r2SCAN ΔSCF on r2SCAN+rVV10 geometries gives a surface O atom (bonded to 2 Hf; accepting an H bond from N; 0.7 Å below the adsorbate-free surface's top heavy atom) beside reacted Ta(NtBu)(NEt2)3 (turned into C16H40N4Ta (with H from the slab, on O)) on (-111)-oriented monoclinic HfO$_{2}$ after surface hydroxylation (2.3 × 10¹⁴ terminal and 2.3 × 10¹⁴ bridging OH groups/cm²) (adsorbed at an areal density of 0.57/nm²) (remark: its lab check passed, but had no case like this; other products may be lower) an E$_{B}$(O 1s) (adsorbate-free surface E$_{vac}$ = 0, calibrated to one experimental line) of 534.07 eV, an O 1s BE shift from the substrate signal of -1.13 eV, an initial-state contribution to the O 1s core-level shift relative to the substrate peak of -1.10 eV and a final-state contribution to the O 1s core-level shift relative to the substrate peak of -0.03 eV.

r2SCAN ΔSCF on r2SCAN+rVV10 geometries gives a surface O atom (bonded to Ti, and to Al of the adsorbate; accepting an H bond from O; 0.1 Å below the adsorbate-free surface's top heavy atom) beside the adsorbed product of the step O-H* + AlMe3 → O-AlMe2* + CH4 on hydroxyl-covered anatase TiO$_{2}$(001) with a terminal OH density of 4.7 × 10¹⁴ cm⁻² (adsorbed at an areal density of 0.78/nm²) (remark: its lab check passed, but had no case like this; the real surface's full reconstruction is left out; the product may have lower forms) an E$_{B}$(O 1s) (adsorbate-free surface E$_{vac}$ = 0, calibrated to one experimental line) of 535.60 eV, an O 1s BE shift from the substrate signal of -0.05 eV, an initial-state contribution to the O 1s core-level shift relative to the substrate peak of -0.64 eV and a final-state contribution to the O 1s core-level shift relative to the substrate peak of 0.59 eV.

RPBE ΔSCF on r2SCAN+rVV10 geometries predicts that an O atom (bonded to 3 Cu of the surface; one of 2 alike) of the adsorbed product of the step O2 → O* + O* (O2 dissociates at its O-O bond) on adsorbate-free Cu(111) (adsorbed at an areal density of 1.14/nm²) (remark: the product may have lower forms) has an O 1s binding energy (referenced to the Fermi level, calibrated to one measured line) of 529.12 eV.

HSE06 ΔSCF on r2SCAN+rVV10 geometries predicts that an O atom (in C4H12NO3Si; bonded to O and Si) of the adsorbed product of the step O-SiH2(NHtBu)* + O3 → O-SiH(NHtBu)(OOOH)* (earlier: SiH2(NHtBu)2 binds at O-H and loses NHtBu as tBuNH2) on α-cristobalite SiO$_{2}$(101) with 4.9 Q³ silanols/nm² (adsorbed at an areal density of 0.61/nm²) (remark: its lab check passed, but had no case like this; the product may have lower forms; less sure, as electrons probably drifted into a level that the hole pulls down) has an E$_{B}$(O 1s) (adsorbate-free surface E$_{vac}$ = 0, calibrated to one experimental line) of 538.91 eV and an O 1s BE shift from the substrate signal of 0.96 eV.

r2SCAN ΔSCF on r2SCAN+rVV10 geometries predicts that an O atom (in C5O5W; bonded to C, and to 3 Ta of the surface; one of 3 alike) of reacted W(CO)6 (split into C5O5W (on Ta) and CO (on Ta)) on adsorbate-free Ta(110) (adsorbed at an areal density of 0.81/nm²) (remark: its lab check passed, but had no case like this; other products may be lower) has an O 1s binding energy (referenced to the Fermi level, calibrated to one measured line) of 532.04 eV.

HSE06 ΔSCF on r2SCAN+rVV10 geometries gives an O atom (in HO4Ru; bonded to Ru, and to Si of the surface; O-Ru 2.05 Å, O-surface Si 1.61 Å; one of 2 alike) of reacted RuO4 (split into HO3Ru (with H from the slab, on Si) and O (on Si)) on Si(110), with one H on each top Si atom (coverage 0.80 per nm²) (remark: its lab check passed, but had no case like this; other products may be lower) an E$_{B}$(O 1s) (adsorbate-free surface E$_{vac}$ = 0, calibrated to one experimental line) of 533.88 eV.

PBEsol ΔSCF on r2SCAN+rVV10 geometries gives a surface O atom (bonded to 2 H and Zn; donating 2 H bonds to O; 0.6 Å above the adsorbate-free surface's top heavy atom) beside reacted SiH2Cl2 (split into ClH2Si (on O) and Cl (on Zn)) on (0001) face of wurtzite-structure ZnO after hydroxylation, carrying 5.6 OH bridges per nm² (adsorbed at an areal density of 0.92/nm²) (remark: its lab check passed, but had no case like this; the slab has an unscreened polarization field; the slab's own field lowers the top's lines by roughly 0.2 eV against the substrate's; other products may be lower) an E$_{B}$(O 1s) (adsorbate-free surface E$_{vac}$ = 0, calibrated to one experimental line) of 535.82 eV and an O 1s BE shift from the substrate signal of 2.30 eV.

PBEsol ΔSCF on r2SCAN+rVV10 geometries predicts that an O atom (in C2F3O2; bonded to C, and to Zr of the surface; one of 2 alike) of reacted CF3COOH (split into C2F3O2 (on Zr) and H (on O)) on pristine (-111) facet of m-ZrO$_{2}$ (adsorbed at an areal density of 0.75/nm²) (remark: its lab check passed, but had no case like this; other products may be lower) has an E$_{B}$(O 1s) (adsorbate-free surface E$_{vac}$ = 0, calibrated to one experimental line) of 537.44 eV and an O 1s BE shift from the substrate signal of 2.10 eV.